{"compound": "Rb2InAuH6", "space_group": "I4/mmm, #139", "method": "TASK", "density of states within about 0.2 eV of the Fermi level [states/eV per atom]": 0.100}
{"compound": "Mn2PtNi9", "space_group": "P4/mmm, #123", "method": "MACE-MPA-0 (machine-learned potential)", "bulk modulus [GPa]": 194}